When LaNiSi2 (space group R-3m) is calculated with AM05, the density of states within about 0.2 eV of the Fermi level is 0.404 states/eV per atom and the mean Fermi velocity is 5.397 10⁵ m/s.

When IrPtSn4(101) (space group P4/mmm) (14.8 Å slab) is calculated with r2SCAN+rVV10, the density of states within about 0.2 eV of the Fermi level is 0.266 states/eV per atom.